First-principles data

Ag₄CeIn₂Y [P4/mmm, no. 123]
functional: SOGGA11
remark: doubtful
magnetization M: 0.07 μ_B/atom

CdCeCu [P-62m, no. 189]
functional: r²SCAN
remark: doubtful
magnetization M: 0.33 μ_B/atom

CoNi₅ [P4/mmm, no. 123], +0.5% biaxial strain in the (001) plane
functional: AM05
magnetization M: 0.78 μ_B/atom

TiCr2AlC2 [P63/mmc], +1.12% shear strain between [11-20] and [0001]
functional: r²SCAN
magnetization M: 0.47 μ_B/atom

Cr₂FeGaN [P4/mmm, no. 123], +2.4% biaxial strain in the (001) plane, other dimensions held
functional: PBEsol+SOC
magnetization M: 0.25 μ_B/atom

CoCu₂Pt₂ [P-3m1, no. 164], on the lattice of CoNi2Cu2
functional: r²SCAN
magnetization M: 0.41 μ_B/atom

Cl₆CsInV [P312, no. 149], spins parallel
functional: HSE
magnetization M: 0.33 μ_B/atom

Cl₃CoCs [P6₃/mmc, no. 194], +2.25% biaxial strain in the (0001) plane, other dimensions held
functional: LDA
magnetization M: 0.60 μ_B/atom

B₄Mn [Pnnm, no. 58], +1.5% uniaxial strain along [100]
functional: r²SCAN
magnetization M: 0.13 μ_B/atom

Rh₂Si₂U [Fmmm, no. 69], +1.5% biaxial strain in the (110) plane
functional: PBEsol+SOC
magnetization M: 0.00 μ_B/atom

Co₂FeZn [Fm-3m, no. 225]
functional: r²SCAN
magnetization M: 1.38 μ_B/atom

Au₄Ni₃ [I4/mmm, no. 139], +2.4% uniaxial strain along [100]
functional: OFR2
magnetization M: 0.14 μ_B/atom

CoFeNi₂Pd₄ [P4mm, no. 99]
functional: HSE
magnetization M: 1.11 μ_B/atom

FeNbO₆Pb₂ [Fm-3m, no. 225]
functional: LAK
remark: not the ground state
magnetization M: 0.50 μ_B/atom

CdMn₃Se₂Te₂ [R3m, no. 160]
functional: HSE
remark: not the ground state
magnetization M: 1.88 μ_B/atom

Au₄CoRu₄ [I4/mmm, no. 139]
functional: LDA (VWN)
magnetization M: 0.31 μ_B/atom

AtNdO [P4/nmm, no. 129]
functional: HSE06+D3(BJ)
magnetization M: 1.00 μ_B/atom

Al₅MnOs₆ [Cmmm, no. 65]
functional: GGA-PBEsol
remark: doubtful
magnetization M: 0.18 μ_B/atom

FeO₆Sr₂Ta [P4/mmm, no. 123], +3% biaxial strain in the (001) plane, other dimensions held
functional: v2-sregTM
magnetization M: 0.45 μ_B/atom

CrIr₄Ti₈V₃ [Pm-3m, no. 221]
functional: OFR2
magnetization M: 0.40 μ_B/atom

Cr₅Rh [P4/mmm, no. 123]
functional: LDA (VWN)
remark: doubtful
magnetization M: 0.43 μ_B/atom

GaVZn [P6₃/mmc, no. 194]
functional: r²SCAN
magnetization M: 0.55 μ_B/atom

Ba₃FeO₉Ta₂ [P-3m1, no. 164], -1.5% biaxial strain in the (0001) plane
functional: r²SCAN
magnetization M: 0.27 μ_B/atom

GaNiPd₂ [P4/mmm, no. 123]
functional: r²SCAN
magnetization M: 0.19 μ_B/atom